{"formula": "aqueous-phase complex formation equilibrium [Al(H2O)6]³⁺ + C7H5O2⁻ ⇄ [Al(C7H5O2)(H2O)5]²⁺ + H2O", "case": "ligand, in any protonation state: benzoate", "xc": "ωB97M-V/C-PCM//B3LYP-D4 with no outer waters", "remark": "the same calculation in ωB97M-V/SMD missed its lab check", "log10 of the binding constant at 25 °C": 21.0}
{"formula": "clean copper (111) versus OH-terminated amorphous SiO2 (4.1 OH/nm²)", "case": "initial uptake of trichloro(cyclopentadienyl)hafnium with no inhibitor, p_precursor = 10 Pa", "xc": "transition-state theory on r2SCAN+rVV10 (no better than guessing on published processes)", "remark": "this method missed its lab check on sticking probabilities; first steps on ideal surfaces, not a film's selectivity; one patch of a glass that a learned potential made; the limits are for a further step that takes 1 s or no time; the slab has a lower form; this approach missed its lab check on selectivity; uptake on SiO2 may be too low", "lower limit of log10 of the uptake rate on Cu(111) over that on SiO2 (150 °C)": -1.7, "lower limit of log10 of the uptake rate on Cu(111) over that on SiO2 (250 °C)": -3.5, "lower limit of log10 of the uptake rate on Cu(111) over that on SiO2 (350 °C)": -4.8, "upper limit of log10 of the uptake rate on Cu(111) over that on SiO2 (150 °C)": 1.2, "upper limit of log10 of the uptake rate on Cu(111) over that on SiO2 (250 °C)": 2.2, "upper limit of log10 of the uptake rate on Cu(111) over that on SiO2 (350 °C)": 2.8}
{"formula": "the gas-phase dissociative ionization e⁻ + MoO2Cl2(NHMe2) → MoOCl2(NHMe2)⁺ + O + 2 e⁻", "xc": "ωB97M-V//ωB97X-D3(BJ)", "remark": "not checked against measurements", "thermochemical threshold energy at 0 K [eV]": 12.61}
{"formula": "bare Mo(110)", "case": "reaction [C4H9S]* + Mo(NtBu)2(NMe2)2 → NMe2* + [C4H9S]Mo(NtBu)2(NMe2) (Mo(NtBu)2(NMe2)2 = bis(tert-butylimido)bis(dimethylamido)molybdenum) at a full inhibitor layer of butanethiol (bound by BuSH → C4H9S* + ½ H2; 5.9 per nm²), less one molecule per cell,, 1.54 nm² cell", "xc": "optB88-vdW//r2SCAN+rVV10", "remark": "not checked against measurements; an inhibitor lifts off the surface, over an unknown barrier; from a constrained structure, not a true saddle; its electronic state is in doubt", "activation barrier (from the adsorbed state) [eV]": 6.13}
{"formula": "4H-silicon carbide", "case": "Ni_Si, 4H polytype, charge -1, spin 3/2, on the hexagonal site of Si, about C3v symmetry, nucleus: Ni with 4 C at 1.97 to 1.99 Å, part of the defect and with the most spin", "xc": "DD-PBE0 on HSE06 geometries", "remark": "transition-metal guests' couplings missed their lab check; the orbital term is left out, and may be large", "axial ⁶¹Ni hyperfine coupling b (A∥ = a + 2b) [MHz]": 0.27}
{"formula": "clean TiN(100)", "case": "Mo atom (in F5Mo; bonded to 5 F, and to N of the surface) of the adsorbed product of the step MoF6 → MoF5* + F*, coverage = 0.86/nm2", "xc": "r2SCAN ΔSCF on r2SCAN+rVV10 geometries", "remark": "its lab check passed, but had no case like this; the program warned about the relaxation's electronic state; may be in another magnetic state; its calibration, in a metal, may not carry over; the product may have lower forms; less sure for a transition metal in a compound", "core-level Mo 3d5/2 binding energy (from the Fermi level, calibrated to one measured line) [eV]": 228.56}
{"formula": "rutile SnO2", "sg": "P42/mnm", "case": "Y on Sn's site, in its lowest form at each charge", "xc": "HSE", "remark": "the supercell may bias an open shell's anisotropy; not checked against measurements", "slope of the formation energy with tensile biaxial strain in the (001) plane (charge +1, Fermi level at the valence band top) [meV/%]": -147, "slope of the formation energy with tensile strain under uniaxial stress along [100] (charge +1, Fermi level at the valence band top) [meV/%]": -31}
{"formula": "gas-phase dissociation AlCl2(StBu) → AlCl(StBu) + Cl", "xc": "r2SCAN-D4//ωB97X-D3(BJ)", "remark": "not checked against measurements", "bond dissociation energy at 0 K [eV]": 4.90}
{"formula": "H2O adsorbed on hydroxylated wurtzite ZnO(10-10), with 3.0 terminal OH, 3.0 bridging OH and 3.0 H2O per nm²", "case": "coverage 0.75 per nm², intact", "xc": "RPA+rSE@PBEsol//r2SCAN+rVV10", "remark": "not checked against measurements", "adsorption energy (negative if bound) [eV]": -0.57}
{"formula": "one additional F atom incorporated in an amorphous Mo2C matrix", "case": "average over simulation cells, zero-point energy not included", "xc": "r²SCAN", "remark": "not checked against measurements; an unconverged hop may be higher; for H in metallic glasses such barriers are mostly above the measured ones; a learned potential made the glass", "activation energy of permeation (per atom, from F2 gas) [eV]": 0.18}
{"formula": "initially bare rutile TiO2(110), after replacing 0.9 O per nm² by 2 Br each", "case": "1.15 nm² cell", "xc": "r2SCAN+rVV10", "remark": "a rebuilt layer, which a real surface needn't reach; sensitive to the slab's thickness", "shift of the vacuum level from the unmodified surface (against the potential deep in the slab) [eV]": 0.39}
{"formula": "molybdenum disilicide", "sg": "I4/mmm", "case": "dissolved W, chemical potentials bounded by the elemental phases or spontaneous vacancy formation, competing compounds not considered", "xc": "optB86b-vdW on r2SCAN geometries", "remark": "the same calculation in r2SCAN missed its lab check; may not be converged with the cell's size; this route is in doubt", "equilibrium activation energy of diffusion by Mo vacancies, from its most stable site (Mo-rich) [eV]": 9.90, "equilibrium activation energy of diffusion by Mo vacancies, from its most stable site (Si-rich) [eV]": 8.53}
{"formula": "amorphous InGaO_x (In/Ga = 1/5)", "case": "O atom (of a hydroxyl; neighbours Ga at 1.85 Å (which has 4 O), Ga at 1.97 Å (5 O); H at 1.019 Å; 1.02 Å from the defect) at interstitial H (charge -1; as a hydroxyl; nearest metals Ga at 2.5 Å, Ga at 2.5 Å, Ga at 2.7 Å, Ga at 3.0 Å and Ga at 3.1 Å)", "xc": "LAK on r2SCAN geometries", "remark": "such values missed their lab check; a learned potential made the glass; metals trap two of the electrons, and in HSE06 such forms are almost never as stable as charge +1; includes a lasting rearrangement of the glass", "quadrupole coupling C_Q of ¹⁷O [MHz]": 6.45, "field-gradient asymmetry η": 0.48}
{"formula": "interstitial H in amorphous In-Ga-Zn oxide (In:Ga:Zn = 1:1:2)", "case": "charge +1, as a hydroxyl whose O is bonded to Zn at 1.97 Å, In at 2.13 Å, with the next O 1.75 Å from H", "xc": "r²SCAN", "remark": "a learned potential made the glass; this method's wavenumbers just missed their lab check", "harmonic O-H stretch wavenumber [cm-1]": 3273, "O-H bond length [Å]": 0.986, "Bader charge of H [e]": 0.61}
{"formula": "gas-phase reaction Si(NCO)4 + HF → SiF(NCO)3 + HNCO", "xc": "transition-state theory on ωB97M-V//PBE0-D3(BJ)", "remark": "not checked against measurements; the barrier from the reactants' complex may be much higher", "log10 of the rate per molecule in s⁻¹ under 100 Pa of the co-reactant (200 °C)": -8.0, "log10 of the rate per molecule in s⁻¹ under 100 Pa of the co-reactant (300 °C)": -6.1, "log10 of the rate per molecule in s⁻¹ under 100 Pa of the co-reactant (400 °C)": -4.9}
{"formula": "gas-phase reaction Rh(allyl)(cod) + NH3 → Rh(NH2)(cod) + propene", "case": "cod: 1,5-cyclooctadiene", "xc": "r2SCAN-D4//PBE0-D3(BJ)", "remark": "not checked against measurements; the saddle lies below the separated products; the barrier from the reactants' complex may be much higher", "activation enthalpy at 298 K (one step, from separated reactants) [kJ/mol]": 51.7}
{"formula": "an isolated pair of neutral V and Lu atoms", "case": "lowest electronic state found, relative to the separate atoms", "xc": "scalar-relativistic MP2", "remark": "not checked against measurements", "interaction energy (0.35 Å apart) [eV]": 6066.0, "interaction energy (0.4 Å apart) [eV]": 4119.5, "interaction energy (0.45 Å apart) [eV]": 2850.9, "interaction energy (0.5 Å apart) [eV]": 2024.5, "interaction energy (0.6 Å apart) [eV]": 1090.0, "interaction energy (0.7 Å apart) [eV]": 613.3}
{"formula": "gaseous ScI", "case": "name: scandium monoiodide", "xc": "B2GP-PLYP-D3(BJ)//ωB97X-D3(BJ)", "remark": "not checked against measurements; a ground state's spin is unsure", "vertical ionization energy [eV]": 6.41, "adiabatic ionization energy [eV]": 6.40, "adiabatic electron affinity [eV]": 1.29}
{"formula": "H absorbed interstitially just under the (10-10) surface of Ru", "case": "energetically most favourable site up to 2.15 Å into the slab, at 1.4 H atoms per square nanometre", "xc": "r2SCAN+rVV10 on rescaled rev-vdW-DF2 geometries", "remark": "the same calculation in rev-vdW-DF2 missed its lab check on pure metals", "absorption energy (H taken from gaseous ½ H2, negative if exothermic) [eV]": 0.44, "energy relative to H on the surface [eV]": 1.09}
{"formula": "LaLuO3 crystallized in a perovskite lattice", "case": "(001) film, -2% epitaxial strain, P21/m structure", "xc": "GGA-PBEsol", "remark": "not checked against measurements", "lowest zone-center optical phonon (20-atom cell, no LO-TO splitting) [cm-1]": 71, "highest zone-center optical phonon (20-atom cell, no LO-TO splitting) [cm-1]": 663}
{"formula": "gas-phase reaction BiH2(NMe2) → BiH + HNMe2", "xc": "PBE0-D3(BJ)", "remark": "not checked against measurements; the products need a change of spin", "activation enthalpy at 298 K (one step) [kJ/mol]": 127.7, "activation entropy at 298 K and 1 bar (one step) [J/(mol K)]": -3}
{"formula": "N–Ca pair (neutral atoms, isolated)", "case": "lowest electronic state found, positive when Ca carries the partial positive charge", "xc": "scalar-relativistic r2SCAN", "dipole moment (0.35 Å apart) [D]": 2.00, "dipole moment (0.4 Å apart) [D]": 0.75, "dipole moment (0.45 Å apart) [D]": -0.53, "dipole moment (0.6 Å apart) [D]": -1.41, "dipole moment (0.7 Å apart) [D]": -1.86, "dipole moment (0.8 Å apart) [D]": -0.44}
{"formula": "amorphous SiO2 surface bearing 4.1 OH groups per nm²", "case": "reaction O-Si(OEt)3* + H2O → O-Si(OH)(OEt)2* + EtOH (co-reactant's ligand exchange; following O-H* + Si(OEt)4 → O-Si(OEt)3* + EtOH; the grafted Si is bonded to one O of the surface), surface cell area 1.45 nm²", "xc": "HSE06-D3(BJ)//r2SCAN+rVV10", "remark": "r2SCAN+rVV10 missed its lab check on barriers; a higher saddle may lie on the way; a lower path may exist; one patch of a glass that a learned potential made", "activation barrier (from the adsorbed state) [eV]": 1.16, "transition-state energy (relative to the separated reactants) [eV]": 0.69, "reverse barrier (from the adsorbed products) [eV]": 0.72}
{"formula": "lithium niobate", "sg": "R3c", "case": "LiNbO3-type crystal, [2-1-13] tensile test, cell otherwise free to relax", "xc": "RPBE", "true tensile stress (at 1% tensile strain) [GPa]": 1.13, "true tensile stress (at 2.5% tensile strain) [GPa]": 2.56, "true tensile stress (at 3.8% tensile strain) [GPa]": 3.51, "true tensile stress (at 4.4% tensile strain) [GPa]": 3.84, "true tensile stress (at 5% tensile strain) [GPa]": 4.08, "true tensile stress (at 5.5% tensile strain) [GPa]": 4.14}
{"formula": "a-Al2O3 with an OH site density of 7.2 sites/nm²", "case": "full inhibitor layer of 1-octanethiol (bound by OctSH + OH* → C8H17S* + H2O), 1.11 nm² supercell, coverage of 4.5 molecules/nm²", "xc": "HSE06-D3(BJ)//r2SCAN+rVV10", "remark": "r2SCAN+rVV10 missed its lab check on layers' densities and losses; one patch of a glass that a learned potential made; the full layer is unfavourable at 200 °C and 100 Pa; the slab has a lower form", "mean reaction energy per molecule [eV]": -0.26, "reaction energy of putting back the most weakly held molecule [eV]": 0.14}
{"formula": "Na–Sb pair (neutral atoms, isolated)", "case": "lowest electronic state found, positive when Sb carries the partial positive charge", "xc": "scalar-relativistic r2SCAN", "dipole moment (0.5 Å apart) [D]": 2.12, "dipole moment (0.6 Å apart) [D]": 2.01, "dipole moment (0.7 Å apart) [D]": -0.33, "dipole moment (0.8 Å apart) [D]": -4.59, "dipole moment (0.9 Å apart) [D]": -3.47, "dipole moment (1 Å apart) [D]": -3.65}
{"formula": "amorphous In-Ga-Zn oxide (In:Ga:Zn = 10:1:1)", "case": "In atom (bonded to 6 O at 2.10 to 2.46 Å), defect-free, quenched sample 1", "xc": "HSE06 on r2SCAN geometries", "remark": "such values missed their lab check, which had only other elements; a learned potential made the glass; the sign means little, as η is near 1", "quadrupole coupling C_Q of ¹¹⁵In [MHz]": 196}
{"formula": "amorphous 3:1:1 indium-gallium-zinc oxide", "case": "O atom (bonded to 3 In and 1 Zn; 3.44 Å from the defect) at an O vacancy holding one H (charge -1; as H on metal; the missing O was bonded to 2 In and 1 Zn; nearest metals Ga at 1.1 Å, Zn at 1.8 Å, Zn at 2.0 Å, In at 3.3 Å and Zn at 3.4 Å)", "xc": "r²SCAN", "remark": "such values missed their lab check; a learned potential made the glass; it may ionize in a larger cell; metals trap two of the electrons, and in HSE06 such forms are almost never as stable as charge +1", "quadrupole coupling C_Q of ¹⁷O [MHz]": -1.80, "field-gradient asymmetry η": 0.47}
{"formula": "the gas-phase ion-pair formation e⁻ + RuHF → RuH⁺ + F⁻ + e⁻", "xc": "r2SCAN-D4//ωB97X-D3(BJ)", "remark": "not checked against measurements; a ground state's spin is unsure", "thermochemical threshold energy at 0 K [eV]": 9.58}
{"formula": "Sr-substituted polar orthorhombic Hf0.5Zr0.5O2 with Sr on 6.25% of cation sites and 3.12% of the O sites vacant to compensate it", "case": "(111) film with εxx = εyy = 0% in the film plane, one quasirandom Hf15Zr15Sr2O62 supercell, monodomain, index 1 for the long axis, index 3 for the polarization direction relative to fluorite", "xc": "LDA", "remark": "not checked against measurements", "piezoelectric constant d33,f of a clamped film (along its normal) [pm/V]": -2.78}
{"formula": "(Al, Sb) co-doped rutile TiO2 with 2 Al and 2 Sb on Ti sites in 8 formula units", "case": "lowest arrangement found, stress-free, space group Cmmm, the ideal rutile cell's axes a ≤ b", "xc": "r2SCAN+rVV10", "remark": "not checked against measurements", "lattice constant a [Å]": 4.567, "lattice constant b [Å]": 4.567, "lattice constant c [Å]": 2.959, "volume per formula unit [Å³]": 30.85}
{"formula": "clean amorphous InGaZnO4 surface", "case": "surface Zn atom (bonded to 3 O, and to C of the adsorbate; 1.7 Å below the adsorbate-free surface's top heavy atom) beside reacted MgCp2 (split into C5H5Mg (on O and Zn) and C5H5 (on In)), coverage = 0.86/nm2", "xc": "r2SCAN on r2SCAN+rVV10 geometries", "remark": "one small patch, and a learned potential made the glass; other products may be lower", "Bader charge of Zn (ground state) [e]": 1.18, "Bader charge of Zn (with the core hole, counting its charge) [e]": 1.71}